At the PBE0 level, AgMnO2 [P-1, no. 2] shows a total magnetic moment per atom of 0.00 μ_B/atom.

According to DFT (r2SCAN), TaV2MoO6 [R3, no. 146] ((0001) biaxial strain, ε = +0.8%) (remark: doubtful: the cells may differ in a second way, such as a distortion that only some of them made, so their differences needn't come from the stated change) has a total magnetic moment per atom of 0.50 μ_B/atom.

According to DFT-PBEsol, CrPt2Ni [I-4m2, no. 119] has a total magnetic moment per atom of 0.00 μ_B/atom.

At the HISS level, MnGe4S5 [I4] (on the lattice of MnGe4Se5) shows a total magnetic moment per atom of 0.50 μ_B/atom.

At the r2SCANh level, H6VO3F3 [R3m] (at 1.5 GPa) shows a total magnetic moment per atom of 0.15 μ_B/atom.

At the DFT (LDA) level, CoPd5 [Cmmm, no. 65] (parallel spin alignment) shows a total magnetic moment per atom of 0.62 μ_B/atom.

At the rev-vdW-DF2 level, FeTaTe3 [P21/m, no. 11] (ferromagnetic (010) planes stacked antiferromagnetically) shows a total magnetic moment per atom of 0.00 μ_B/atom.

According to MN15-L, Ir4CoAl5 [P4/mmm, no. 123] ((001) biaxial strain, ε = +2.4%) has a total magnetic moment per atom of 0.06 μ_B/atom.

At the DFT (LDA) level, Ru2CoPt4Al [P4/mmm, no. 123] (same cell size and shape as Ru2CoPt4Cu) shows a total magnetic moment per atom of 0.28 μ_B/atom.

According to DFT (r2SCAN), Mn2RuGa [P4/mmm, no. 123] (pressurized to 4 GPa) has a total magnetic moment per atom of 0.00 μ_B/atom. Experimentally, Mn2RuGa (C1b, F-43m) has a saturation moment per atom of 0.1 μB (cubic film).

According to DFT (r2SCAN), Fe2PtB2 [P4/mbm] (on the lattice of Fe2NiB2) has a total magnetic moment per atom of 0.86 μ_B/atom.

According to DFT-PBEsol, GdTaS4 [C2/c] has a total magnetic moment per atom of 1.17 μ_B/atom.

At the AM05 level, TiAg [Pm-3m, no. 221] shows a total magnetic moment per atom of 0.48 μ_B/atom.

At the DFT-PBEsol level, AmCl3 [P63/m, no. 176] shows a total magnetic moment per atom of 1.50 μ_B/atom.

According to hybrid DFT (HSE06), LaCeCu2Si2 [P-3m1, no. 164] has a total magnetic moment per atom of 0.17 μ_B/atom.

At the DFT (r2SCAN) level, Pr2O2S [P-3m1, no. 164] ((11-20) biaxial strain, ε = +0.5%) shows a total magnetic moment per atom of 0.80 μ_B/atom.